DFT results

According to DFT-r2SCAN, Y$_{2}$SnO$_{2}$S$_{2}$ (space group R$\bar{3}$m) has a cell volume per atom of 18.7 A^3/atom.
At the r2SCAN+rVV10 level, ordered Rb$_{0.5}$K$_{0.5}$Si$_{3}$As$_{3}$ (space group Cm) shows a cell volume per atom of 26.0 A^3/atom.
At the r2SCAN+rVV10 level, Cs$_{3}$InAs$_{2}$ (space group Pbca) shows a cell volume per atom of 41.2 A^3/atom.
At the r2SCAN+U level, Ni9O14 (space group P-1) shows a cell volume per atom of 10.2 A^3/atom.